Calculated properties

Task: estimate the r2SCAN result for Mg2PtSi [P63/mmc].
Answer: shear modulus 68 GPa and E-modulus 169 GPa

Task: estimate the r2SCAN result for Ba<sub>3</sub>(BO<sub>3</sub>)P [P6<sub>3</sub>/mmc].
Answer: shear modulus 30 GPa and E-modulus 75 GPa

Task: estimate the r2SCAN+rVV10 result for Mg<sub>4</sub>PoSe<sub>3</sub> [R3m].
Answer: shear modulus 15 GPa and E-modulus 41 GPa

Q: What does r2SCAN+rVV10 give for MnSn<sub>3</sub>O<sub>8</sub> [Pmmm]?
A: The shear modulus is 103 GPa and the E-modulus is 267 GPa.

Q: What does r2SCAN give for Ba5NiPd3Zn [Cmc21]?
A: The shear modulus is 12 GPa and the E-modulus is 32 GPa.

Task: estimate the r2SCAN result for Mn5CuSb3 [P4/nmm].
Answer: shear modulus 27 GPa and E-modulus 68 GPa

Task: estimate the r2SCAN result for V4C3S2 [P-3m1].
Answer: shear modulus 44 GPa and E-modulus 111 GPa

Task: estimate the r2SCAN result for TiMoTc<sub>2</sub> [Fm-3m].
Answer: shear modulus 128 GPa and E-modulus 331 GPa

Task: estimate the r2SCAN result for Fe<sub>4</sub>BAs<sub>2</sub> [I4/mcm].
Answer: shear modulus 65 GPa and E-modulus 165 GPa

Measurements on Bi2O3 (β (tetragonal)) find a Young's modulus of 90 GPa (490 nm film on fused quartz, (021) oriented, nanoindentation).
Q: What does r2SCAN+D4 give for Bi2O3 [P-1]?
A: The shear modulus is 24 GPa and the E-modulus is 60 GPa.

Q: What does r2SCAN give for Ti<sub>2</sub>FeHg [P4/nmm]?
A: The shear modulus is 39 GPa and the E-modulus is 103 GPa.

Task: estimate the r2SCAN result for TlHfO(AsO<sub>4</sub>) [P4<sub>1</sub>].
Answer: shear modulus 39 GPa and E-modulus 97 GPa

Q: What does r2SCAN+rVV10 give for AgCdBeAlS4 [Pc]?
A: The shear modulus is 27 GPa and the E-modulus is 72 GPa.

Q: What does r2SCAN+rVV10 give for Li<sub>2</sub>Ag<sub>8</sub>Pb<sub>5</sub>Mg<sub>5</sub>S<sub>20</sub> [I-4]?
A: The shear modulus is 13 GPa and the E-modulus is 36 GPa.

Task: estimate the r2SCAN+rVV10 result for CsPt<sub>6</sub>Te<sub>2</sub> [P4/mmm].
Answer: shear modulus 23 GPa and E-modulus 61 GPa

Task: estimate the r2SCAN+rVV10 result for Bi2CoIrSe2 [P21].
Answer: shear modulus 75 GPa and E-modulus 185 GPa

Task: estimate the r2SCAN+rVV10 result for LaReO<sub>4</sub>(CO<sub>3</sub>) [Iba2].
Answer: shear modulus 19 GPa and E-modulus 50 GPa

Task: estimate the r2SCAN+U result for Li<sub>4</sub>Ni<sub>5</sub>O<sub>12</sub> [C2/c].
Answer: shear modulus 68 GPa and E-modulus 174 GPa

Task: estimate the r2SCAN+U result for Ca<sub>7</sub>Fe<sub>8</sub>BTe<sub>8</sub>O<sub>48</sub> [P1].
Answer: shear modulus 43 GPa and E-modulus 112 GPa

Q: What does r2SCAN+rVV10 give for NdGaCl<sub>4</sub> [I4<sub>1</sub>/amd]?
A: The shear modulus is 14 GPa and the E-modulus is 37 GPa.

Task: estimate the r2SCAN+D4 result for GaHfSe3 [R-3].
Answer: shear modulus 19 GPa and E-modulus 48 GPa

Q: What does r2SCAN give for WGa<sub>4</sub> [Im-3m]?
A: The shear modulus is 72 GPa and the E-modulus is 176 GPa.

Q: What does r2SCAN give for Sr<sub>2</sub>GeO<sub>4</sub> [Fddd]?
A: The shear modulus is 31 GPa and the E-modulus is 83 GPa.

Task: estimate the r2SCAN+U result for Sr<sub>9</sub>YV<sub>6</sub>O<sub>26</sub> [Pm].
Answer: shear modulus 37 GPa and E-modulus 95 GPa

Task: estimate the r2SCAN result for HfTaB<sub>4</sub> [Cmcm].
Answer: shear modulus 234 GPa and E-modulus 552 GPa

Q: What does r2SCAN give for Gd3Si2O8Br [Ima2]?
A: The shear modulus is 53 GPa and the E-modulus is 137 GPa.

Q: What does r2SCAN+rVV10 give for Mg6ZnAlSbTe7 [Pmn21]?
A: The shear modulus is 16 GPa and the E-modulus is 42 GPa.

Task: estimate the r2SCAN+rVV10 result for MgNiAs [Pnma].
Answer: shear modulus 37 GPa and E-modulus 99 GPa

Task: estimate the r2SCAN result for K3GdBr6 [P2_1/c, monoclinic].
Answer: shear modulus 6 GPa and E-modulus 15 GPa

Q: What does LDA give for MgIn<sub>8</sub> [I4/mmm]?
A: The shear modulus is 7 GPa and the E-modulus is 19 GPa.

Q: What does r2SCAN+rVV10 give for HgBeTe2 [Pna21]?
A: The shear modulus is 24 GPa and the E-modulus is 63 GPa.

Task: estimate the r2SCAN result for Re<sub>3</sub>Co [Pmmn].
Answer: shear modulus 170 GPa and E-modulus 441 GPa